Computed values

fluorinated monoclinic HfO2(001) with 7.6 × 10¹⁴ bridging F atoms/cm², surface Hf atom (bonded to 4 O and 2 F, and to Br of the adsorbate; 0.9 Å below the adsorbate-free surface's top heavy atom) beside reacted HBr (split into Br (on Hf) and H (on O)), 0.95 nm⁻² coverage; r²SCAN ΔSCF on r²SCAN+rVV10 geometries (remark: its lab check passed, but had no case like this; one of several forms of this termination; the surface is metastable, as it has a lower form; other products may be lower; less sure for a transition metal in a compound); XPS chemical shift of Hf 4f7/2 from the substrate component: 0.46 eV; initial-state contribution to the Hf 4f7/2 core-level shift relative to the substrate peak: 0.28 eV; final-state component of the Hf 4f7/2 CLS (referenced to the substrate line): 0.18 eV
bare β-Si3N4(10-10), Hf atom (bonded to 4 Cl, and to 2 N of the surface) of intact adsorbed HfCl4, coverage 0.76 per nm²; r²SCAN ΔSCF on r²SCAN+rVV10 geometries (remark: not checked against measurements; partly dissociated, with a bond stretched by over 18%; at best metastable, as a reacted form is lower; less sure, as electrons probably drifted into a level that the hole pulls down; less sure for a transition metal in a compound); E_B(Hf 4f7/2) − E_B(Hf 4f7/2 of Hf bonded to 4 Cl in gas-phase HfCl4): -0.17 eV; Hf 4f7/2 final-state shift (screening part only) vs. Hf bonded to 4 Cl in HfCl4(g): -1.48 eV